* α-aluminum oxide, oxygen divacancy, charge -1, spin 1/2, about Ci symmetry, nucleus: O with 4 Al at 1.84 to 1.99 Å, 3.97 Å from the atom with the most spin, mean of 2 alike: HSE06 hybrid DFT integrated p spin density inside the atomic PAW sphere 0.013 electrons
* HCHO adsorbed on Sc/Si-terminated ScSi(010) (axes c < a < b): r2SCAN+rVV10//rev-vdW-DF2 (remark: the same calculation in rev-vdW-DF2 missed its lab check on binding energies) harmonic Gibbs free energy of adsorption at 10 Pa and 200 °C -1.08 eV, harmonic Gibbs free energy of adsorption at 10 Pa and 300 °C -0.82 eV, harmonic Gibbs free energy of adsorption at 10 Pa and 400 °C -0.58 eV
* Co_Se defect in a free-standing 2H-WSe2 monolayer: HSE06 hybrid DFT (remark: a hybrid suits the metal reservoir poorly; not checked against measurements) formation energy when neutral (from hcp Co and solid Se) 3.41 eV
* densified vitreous SiO2, reaction Si-O + H2O → Si-OH + H-O of one molecule with one Si-O bond, scission of one 1.64 Å bond chosen for its low-energy product, with 4 O around the attacked silicon and 2 Si subtending 123° at the leaving oxygen: PBE0-D3(BJ) on r2SCAN+rVV10 geometries (remark: the glass is a bond-switching model) calculated Γ-point band gap of the cell before the molecule is introduced 8.34 eV, calculated E_g (supercell, Γ, pre-reaction complex) 7.93 eV, calculated band gap E_g at Γ for the transition structure 8.03 eV, calculated Γ-point electronic gap of the cell in the reaction's final state 8.22 eV
* P on Se's site in free-standing monolayer 1T-HfSe2: r2SCAN+rVV10 (remark: depends on the cell's size; not checked against measurements) formation energy when neutral (from black P and solid Se) 2.18 eV
* beta-Si3N4 (P63/m), Sc on Si's site, in its lowest form at each charge: DD-r2SCAN (remark: not checked against measurements) minimum eigenvalue of the elastic dipole tensor P(q = -1), electron chemical potential at the VBM (positive for a defect that expands the host) 13.8 eV, middle of the three eigenvalues of the elastic dipole P, charge state q = -1, Fermi level pinned at the VBM, P > 0 for expansion 21.8 eV, largest principal value of the elastic dipole tensor in charge state -1 with the Fermi level at the VBM (positive for lattice expansion) 25.4 eV
* B_Si in NiSi(010) (Ni/Si-terminated, site depth 1.6 Å), indexed with b < a < c: rev-vdW-DF2 B height above the topmost atoms of the clean surface -1.71 angstrom, deviation of the boron atom from the regular lattice position 0.17 angstrom, r(B–nearest Ni) 2.03 angstrom, r(B–nearest Si) 2.38 angstrom, net Bader charge of B -0.11 e, largest host-lattice atomic displacement u_max 0.45 angstrom
* gas-phase protolysis Ni(tmeda)Cl2 + HI → Ni(tmeda)ClI + HCl, tmeda: tetramethylethylenediamine: PW6B95-D3(BJ)//ωB97X-D3(BJ) (remark: the same calculation in ωB97M-V missed its lab check on activation energies) TS enthalpy relative to isolated reactants (triplet surface, T = 298 K) -15.3 kJ/mol
* Ba-doped m-ZrO2 (P21/c), 3.12 cat% Ba, with 1.56% compensating O vacancies, epitaxial constraint: polar phase (111), biaxial strain +2%, orientation of lowest energy for this phase, 1 SQS, Zr31BaO63: r2SCAN+rVV10 ⟨Z*⟩ of Ba 2.91 e, ⟨Z*⟩ of Zr 5.30 e, ⟨Z*⟩ of O -2.65 e
* (2×1) phase of H-covered Si(001), reaction SnH4(g) + H* → SnH3* + H2(g) (exchange with a surface group; the molecule's Sn atom gives one of its own H atoms to the leaving group, and takes the surface's) at a surface Si atom, lateral cell area of 2.36 nm²: r2SCAN+rVV10 ΔE_ZPE of the intrinsic activation barrier (adsorbed state → TS) -0.11 eV, ΔZPE of the transition state relative to the separated reactants -0.08 eV, ZPE correction to the adsorption energy of the unreacted adsorbed state 0.03 eV, ZPE(separated products) − ZPE(separated reactants) -0.08 eV
* gas-phase reaction GaMe2Et → GaMe2 + Et: a collision-limit estimate on ωB97M-V//PBE0-D3(BJ) (remark: not checked against measurements) upper bound on log10(k∞/s⁻¹) at 200 °C -13.3, upper bound on log10(k∞/s⁻¹) at 300 °C -7.6, upper bound on log10(k∞/s⁻¹) at 400 °C -3.6
* Ir(111)-(2×2) with 0.25 ML of O in fcc sites, C atom (in C4H10AlO; bonded to 3 H and C; C-C 1.51 Å) of reacted AlMe2(OiPr) (split into C4H10AlO (on Ir and O) and CH3 (on O)), surface coverage 0.98 nm⁻²: PBEsol ΔSCF on r2SCAN+rVV10 geometries (remark: not checked against measurements; other products may be lower) core-level C 1s binding-energy shift (relative to C bonded to 3 H and C in gaseous AlMe2(OiPr), after adding the adsorbate-free surface's work function) -0.67 eV
* pristine amorphous InGaZnO4, etch step CF4(g) → CF3 (on 1 O) + F (on 1 Ga and 1 Zn) (CF4 breaking its C-F bond), 1.16 nm² slab model: transition-state theory on HSE06-D3(BJ)//r2SCAN+rVV10 (remark: not checked against measurements; one patch of a glass that a learned potential made) log10 reaction rate (s⁻¹ per free site, from gas, 1 Torr, 25 °C) -35.0, log10 reaction rate (s⁻¹ per free site, from gas, 1 Torr, 250 °C) -19.0, log10 reaction rate (s⁻¹ per free site, from gas, 1 Torr, 600 °C) -10.2, log10 k (k in s⁻¹, reaction from the adsorbed state, 25 °C) -28.9, log10 k (k in s⁻¹, reaction from the adsorbed state, 250 °C) -11.3, log10 k (k in s⁻¹, reaction from the adsorbed state, 600 °C) -1.9
* splitting of a free SeHCl molecule into neutral SeCl and H fragments: r2SCAN-D4//ωB97X-D3(BJ) (remark: not checked against measurements) BDE at 0 K 2.94 eV
* HfSi2 (hafnium disilicide) (Cmcm, orthorhombic), jump of one host Hf atom into a neighboring Hf vacancy, 3.64 Å hop along (0, 0, -1) in fractional coordinates: PBEsol + a wind-force scattering model (remark: the same calculation in r2SCAN missed its lab check; another atom leaves its site on the way; its sign is often wrong in transition metals) electromigration wind-force coefficient K, Z*_wind × ρ, with j parallel to the jump vector (negative = force in the direction of electron flow) -92 uOhm cm
* the gas-phase dissociation Zr(OEt)4 → Zr(OEt)3 + OEt: B2GP-PLYP-D3(BJ)//ωB97X-D3(BJ) (remark: not checked against measurements; a structure keeps a stray imaginary mode) BDE at 0 K 4.92 eV
* V(100) substrate with a pseudomorphic Mg coating: GGA-PBEsol (remark: the same calculation in r2SCAN+rVV10 missed its lab check on wetting) incremental formation energy per atom of layer 1 vs. unstrained bulk metal (negative values indicate wetting) -0.53 eV, ΔE per atom for adding monolayer 2 from unstrained bulk metal 0.09 eV, ΔE per atom for adding monolayer 3 from unstrained bulk metal 0.05 eV, Δγ = (E_ML/sub − E_sub − N E_bulk)/A -0.96 J m⁻², binding energy per atom of the first monolayer relative to free atoms (positive = bound) 2.24 eV, energy per film atom to move the first monolayer from on top of the substrate to just below its top layer 2.06 eV
* Al-terminated θ-CuAl2(001) surface with one Al atom at 2.3 Å depth replaced by Ru: rev-vdW-DF2 Ru height above the topmost atoms of the clean surface -2.52 angstrom, deviation of the ruthenium atom from the regular lattice position 0.43 angstrom, r(Ru–nearest Al) 2.45 angstrom, r(Ru–nearest Cu) 2.68 angstrom, net Bader charge of Ru -1.67 e, largest host-lattice atomic displacement u_max 0.43 angstrom
* CH4/anatase-TiO2(101), clean surface, molecularly adsorbed at 0.86 per nm²: ωB97M-V//r2SCAN+rVV10 adsorption energy E_ads (negative = exothermic) -0.26 eV
* gaseous Rh(MeCp)(CO), name: carbonyl(methylcyclopentadienyl)rhodium: B2GP-PLYP-D3(BJ)//ωB97X-D3(BJ) (remark: not checked against measurements; a ground state's spin is unsure) ionization energy without geometry relaxation 6.89 eV, AIE 6.75 eV, electron affinity (vertical) 1.24 eV, adiabatic electron affinity 1.53 eV
* adsorbed In cluster of size n = 3 on Ru(0001), energetically best arrangement flat on the substrate: r2SCAN+rVV10 (remark: the program warned about an electronic state) closest In···In contact within the cluster 3.08 angstrom, closest contact with a surface Ru atom 2.69 angstrom, net Bader charge of the cluster 0.79 e, cluster-projected net spin moment, Hirshfeld scheme 0.0 Bohr magnetons, adhesion energy from a single-point free-cluster reference at the supported geometry (positive if bound) 7.84 eV
* Ta (tantalum metal) (Im-3m, cubic), free-standing 0.47 nm thick (110) film, thickness of 2 atomic planes: PBEsol + non-self-consistent spin-orbit coupling on rescaled r2SCAN geometries Fermi-level DOS per atom 1.51 states/(eV atom)
* gas-phase ion-pair formation e⁻ + IrCp(CO)(PF3) → IrCp(CO)⁺ + PF3⁻ + e⁻: ωB97M-V//ωB97X-D3(BJ) (remark: not checked against measurements) thermodynamic energy threshold E_thr at 0 K 10.15 eV
* CH3NHCH2C adsorbed on Ni(111): rev-vdW-DF2 net Bader charge of the adsorbate -0.29 e, adsorption-induced work function shift Δφ for a surface area of 0.85 nm² per adsorbate -1.26 eV, maximum harmonic vibrational wavenumber of the adsorbate 3317 1/cm
* gas-phase dissociation RuMeF2⁺ → RuMeF + F⁺: ωB97M-V//ωB97X-D3(BJ) (remark: not checked against measurements; a ground state's spin is unsure) ΔE_diss(0 K) 12.35 eV
* ion-pair production in the gas phase (e + VO(NH2)3 → VO(NH2)2⁺ + NH2⁻ + e): r2SCAN-D4//ωB97X-D3(BJ) (remark: not checked against measurements) thermodynamic energy threshold E_thr at 0 K 10.32 eV
* c-boron nitride, H interstitial complexed with C incorporated on the N sublattice, lowest-energy configuration for each charge state: DD-r2SCAN (remark: not checked against measurements) relaxation volume ΔV_rel of the 0 charge state 3.8 Å³, lowest (most negative or least positive) strain derivative of the formation energy among defect orientations, (001) biaxial tension, q = 0 -188 meV/%, biaxial strain coefficient of the defect formation energy ((001) plane, tensile positive), highest value over all orientations, charge state 0 -138 meV/%, lowest slope of formation energy vs. tensile strain among defect orientations, uniaxial stress along [110], charge 0 -117 meV/%, strain derivative of the defect formation energy for uniaxial stress along [110] (tensile strain positive), charge state 0, maximum over defect orientations -70 meV/%
* SiO2 on the basal planes of 4H-SiC, Si atom (bonded to 1 H at 1.46 Å and 3 O at 1.61 to 1.66 Å; 4.6 Å into the amorphous SiO2 from the interface at the Si face (0001) of 4H-SiC) in a stack: HSE06 hybrid DFT (remark: one small model of the interface) IAO partial charge on Si in the ground state 1.55 e
* P-doped silica glass (PSG, atomic P/Si = 1/8, Si32P4O74 supercell), one H2 molecule, at one supercell's bottleneck, ringed by 9 Si, 2 P and 11 O atoms and centred 1.42 Å from the nearest atom of the empty host, with a closest H–O contact of 1.98 Å: r2SCAN+rVV10 (remark: not checked against measurements; the glass is a bond-switching model) permeation activation energy E_P (maximum along the most favorable pathway through the glass, measured from the free gas) 0.50 eV, diffusion energy barrier ΔE_diff (top of the easiest pathway through the glass, with the lowest-energy site as zero) 0.63 eV, change in the permeation barrier due to zero-point motion 0.11 eV
* Mn substituting for Sc at the Σ5 (310)[001] symmetric tilt grain boundary in L12 Al3Sc, substituting on the most compressed Sc site, one solute atom per 1.06 nm²: r2SCAN meta-GGA (remark: not checked against measurements) E_seg vs. substitutional solute in bulk Al3Sc (E_seg < 0: segregation favored) -0.03 eV
* hydrogenated amorphous silicon carbonitride (SiCN:H) with 39% H (modelled as Si36N22C28H54), reaction Si-H + HBr → Si-Br + H2 of one molecule with one Si-H bond, at the bond with the lowest transition state found: r2SCAN on r2SCAN+rVV10 geometries (remark: barely checked against measurements; the glass is a bond-switching model; probably about 0.2 eV too low, to judge by coupled cluster on molecules) reaction barrier measured from the molecule's most stable state beside the bond 0.71 eV
* gas-phase reaction SnF3Cl → SnF2Cl + F: PBE0-D3(BJ) r(Sn-F), leaving ligand, reactant geometry 1.884 angstrom, total Mayer-Wiberg bond order to the leaving ligand 0.64, k_rel (relaxed force constant) of the bond undergoing dissociation 432 N/m, Bader charge of the leaving ligand in the reactant -0.69 e, electronic dissociation energy to unrelaxed fragments 445 kJ/mol